DFT results

r2SCAN ΔSCF on r2SCAN+rVV10 geometries gives a C atom (in C6H6N; bonded to H and 2 C, and to Ru of the surface; C-C 1.43 to 1.44 Å, C-surface Ru 2.17 Å; one of 3 alike) of the adsorbed product of the step aniline → NHPh* + H* (aniline dissociates at a bond to H) on pristine Ru(0001) (0.99 nm⁻² coverage) (remark: not checked against measurements; the product may have lower forms) a core-level C 1s binding-energy shift (relative to C bonded to H and 2 C in gaseous aniline, 1.39 and 1.40 Å from its heavy neighbours, after adding the adsorbate-free surface's work function) of -0.61 eV, an initial-state part of the C 1s shift (relative to C bonded to H and 2 C in gaseous aniline, 1.39 and 1.40 Å from its heavy neighbours, after adding the adsorbate-free surface's work function) of 2.01 eV and a final-state (screening) part of the C 1s shift (relative to C bonded to H and 2 C in gaseous aniline, 1.39 and 1.40 Å from its heavy neighbours, after adding the adsorbate-free surface's work function) of -2.62 eV.
PBEsol ΔSCF on r2SCAN+rVV10 geometries predicts that a C atom (bonded to H and 2 C, and to 2 Ir of the surface) of intact adsorbed RuCp2 on pristine Ir(111) (0.98 nm⁻² coverage) (remark: not checked against measurements; partly dissociated, with a bond stretched by over 18%; at best metastable, as a reacted form is lower) has a core-level C 1s binding-energy shift (relative to C bonded to H, 2 C and Ru in gaseous RuCp2, after adding the adsorbate-free surface's work function) of 0.02 eV.
RPBE ΔSCF on r2SCAN+rVV10 geometries gives a C atom (in C6H15O3Si; bonded to 3 H and C; one of 3 alike) of reacted Si(OEt)4 (split into C6H15O3Si (on W) and C2H5O (on W)) on pristine W(110) (0.88 nm⁻² coverage) (remark: not checked against measurements; other products may be lower) a core-level C 1s binding-energy shift (relative to C bonded to 3 H and C in gaseous Si(OEt)4, after adding the adsorbate-free surface's work function) of -0.75 eV.
r2SCAN ΔSCF on r2SCAN+rVV10 geometries gives a C atom (bonded to 2 H, N and C) of intact adsorbed BuNH2 on amorphous Al₂O₃ bearing 7.2 OH groups per square nanometer (0.90 nm⁻² coverage) (remark: not checked against measurements; one small patch, and a learned potential made the glass; the surface is metastable, as it has a lower form) a core-level C 1s binding-energy shift (relative to C bonded to 2 H, N and C in gaseous BuNH2) of 0.44 eV, an initial-state part of the C 1s shift (relative to C bonded to 2 H, N and C in gaseous BuNH2) of 1.39 eV and a final-state (screening) part of the C 1s shift (relative to C bonded to 2 H, N and C in gaseous BuNH2) of -0.95 eV.
RPBE ΔSCF on r2SCAN+rVV10 geometries gives a C atom (bonded to H, N and C; one of 2 alike) of intact adsorbed pyridine on 0.5 ML O(3-fold hollow)/Mo(110)-(2×1) (0.89 nm⁻² coverage) (remark: not checked against measurements) a core-level C 1s binding-energy shift (relative to C bonded to H, N and C in gaseous pyridine, after adding the adsorbate-free surface's work function) of -1.31 eV.
HSE06 ΔSCF on r2SCAN+rVV10 geometries gives a C atom (in C3H8ClOSi; bonded to 3 H and C) of the adsorbed product of the step O-Si(nPr)Cl2* + H2O → O-Si(nPr)Cl(OH)* + HCl (earlier: Si(nPr)Cl3 binds at O-H and loses Cl as HCl) on α-cristobalite SiO2(101) with 4.9 single silanols per nm² (coverage 0.61 per nm²) (remark: not checked against measurements; the product may have lower forms) a core-level C 1s binding-energy shift (relative to C bonded to 3 H and C in gaseous Si(nPr)Cl3) of -0.84 eV.
HSE06 ΔSCF on r2SCAN+rVV10 geometries predicts that a C atom (in C4H12HfO4; bonded to 3 H and O; C-O 1.39 Å; one of 3 alike) of reacted Hf(OMe)4 (turned into C4H12FHfO4 (with F from the slab, on Si)) on β-Si3N4(0001) with 6.0 F and 6.0 NH per nm² (0.67 nm⁻² coverage) (remark: not checked against measurements; other products may be lower) has a core-level C 1s binding-energy shift (relative to C bonded to 3 H and O in gaseous Hf(OMe)4) of -0.62 eV.
PBEsol ΔSCF on r2SCAN+rVV10 geometries gives a C atom (in C7H10Ru; bonded to 2 H and 2 C) of the adsorbed product of the step Si-H* + Ru(EtCp)(dmpd) → Si-Ru(EtCp)* + Hdmpd (dmpd = 2,4-dimethylpentadienyl) on H-terminated Si(100)-(2×1) (one H per dimer atom) (0.85 nm⁻² coverage) (remark: not checked against measurements; the product may have lower forms) a core-level C 1s binding-energy shift (relative to C bonded to 2 H and 2 C in gaseous Ru(EtCp)(dmpd)) of -0.39 eV.
PBEsol ΔSCF on r2SCAN+rVV10 geometries gives a C atom (in C2H5S; bonded to 2 H, C and S) of reacted EtSH (split into C2H5S (on Si) and H (on Si)) on clean NiSi(010) (Pnma setting, b the shortest axis) (0.89 nm⁻² coverage) (remark: not checked against measurements; the thin slab distorts; the surface is metastable, as it has a lower form; other products may be lower) a core-level C 1s binding-energy shift (relative to C bonded to 2 H, C and S in gaseous EtSH, after adding the adsorbate-free surface's work function) of -1.88 eV.
HSE06 ΔSCF on r2SCAN geometries gives the (Hᵢ–Oᵢ) defect complex in 4H-silicon carbide (P6₃mc, hexagonal) (4H polytype, charge -1, atom: C with 1 O at 1.41 Å and 3 Si at 1.85 to 1.86 Å, 1.4 Å from the defect) (remark: such values missed their lab check) a core-level C 1s binding-energy shift (relative to the same site in the perfect crystal) of 0.61 eV and a core-level C 1s binding-energy shift (relative to the mean over C's sites in the perfect crystal) of 0.64 eV.
PBEsol ΔSCF on r2SCAN+rVV10 geometries predicts that a C atom (in C3H9Si; bonded to 3 H and Si; one of 3 alike) of the adsorbed product of the step N-H* + SiMe3(NMe2) → N-SiMe3* + HNMe2 on aminated m-HfO₂(001) with 3.8 bridging NH₂/nm² and 3.8 bridging OH/nm² (0.95 nm⁻² coverage) (remark: not checked against measurements; the surface is metastable, as it has a lower form; the product may have lower forms) has a core-level C 1s binding-energy shift (relative to C bonded to 3 H and Si in gaseous SiMe3(NMe2)) of -1.26 eV.
HSE06 ΔSCF on r2SCAN+rVV10 geometries gives a C atom (in C5HF6O2; bonded to O and 2 C; one of 2 alike) of reacted hexafluoroacetylacetone (enol) (split into C5HF6O2 (on Zr) and H (on O)) on bare m-ZrO₂(1̄11) surface (0.75 nm⁻² coverage) (remark: not checked against measurements; other products may be lower; less sure, as electrons probably drifted into a level that the hole pulls down) a core-level C 1s binding-energy shift (relative to C bonded to O and 2 C in gaseous Hhfac, 1.31, 1.36 and 1.52 Å from its heavy neighbours) of -1.21 eV.
HSE06 ΔSCF on r2SCAN+rVV10 geometries gives a C atom (bonded to H, O and 2 C) of intact adsorbed iPrOH on amorphous InGaZnO₄ bearing 6.9 OH groups per square nanometer (0.86 nm⁻² coverage) (remark: not checked against measurements; one small patch, and a learned potential made the glass; the surface is metastable, as it has a lower form) a core-level C 1s binding-energy shift (relative to C bonded to H, O and 2 C in gaseous iPrOH) of -0.42 eV.
RPBE ΔSCF on r2SCAN+rVV10 geometries gives a C atom (bonded to 2 O, and to Co of the surface) of intact adsorbed CO2 on clean CoSi₂(111) with the surface stacking sequence Si/Co/Si (0.91 nm⁻² coverage) (remark: not checked against measurements) a core-level C 1s binding-energy shift (relative to C bonded to 2 O in gaseous CO2, after adding the adsorbate-free surface's work function) of -5.61 eV.